First-principles data

Sc12Fe6Ga (space group #204)
functional: r2SCAN
site-projected magnetic moment of Sc: -0.18 μB
site-projected magnetic moment of Fe: 2.08 μB
site-projected magnetic moment of Ga: 0.03 μB

Y2Pd3Ag2 (space group C2/m)
functional: r2SCAN
interband ε2 at 0.5 eV: 49
interband ε2 at 0.75 eV: 41
interband ε2 at 1 eV: 26
interband ε2 at 1.25 eV: 18
interband ε2 at 1.5 eV: 15
interband ε2 at 2 eV: 12

Y3ScSe6 (space group #148)
functional: r2SCAN+rVV10
mn* parallel to the (001) plane: 2.8 m_e
me*[001]: 1.5 m_e

HfNi4Si2 (space group #136)
functional: r2SCAN
average partial charge on hafnium by Bader partitioning: 1.75 e
average partial charge on nickel by Bader partitioning: -0.40 e
average partial charge on silicon by Bader partitioning: -0.07 e

Mg3Pd4Zn (space group #139)
functional: r2SCAN
remark: elastically unstable
11 component of the elastic stiffness tensor in Voigt notation: 198 GPa
12 component of the elastic stiffness tensor in Voigt notation: 51.2 GPa
13 component of the elastic stiffness tensor in Voigt notation: 94.9 GPa
33 component of the elastic stiffness tensor in Voigt notation: 163 GPa
44 component of the elastic stiffness tensor in Voigt notation: 61.6 GPa
66 component of the elastic stiffness tensor in Voigt notation: -5.9 GPa

VZn6 (space group Fm-3m)
functional: r2SCAN
μ_0M_s: 0.17 T
spin polarisation at the Fermi level: -75 %

Zr3Co2RuGa3 (space group #189)
functional: r2SCAN
11 component of the elastic stiffness tensor in Voigt notation: 248 GPa
12 component of the elastic stiffness tensor in Voigt notation: 117 GPa
13 component of the elastic stiffness tensor in Voigt notation: 108 GPa
33 component of the elastic stiffness tensor in Voigt notation: 204 GPa
44 component of the elastic stiffness tensor in Voigt notation: 79.2 GPa

MnThTe3 (space group Cmcm)
functional: r2SCAN+rVV10
largest on-site spin moment (sphere-integrated): 4.35 μB
stabilization energy of the best altermagnetic state over the best competing magnetic state: -2.0 meV per magnetic atom